Calculated properties

r²SCAN run on Na4LiInO4 in C2 finished: mean bond length at the Li site for 4-fold coordination = 2.122 Å, mean bond length at the Na site for 4-fold coordination = 2.298 Å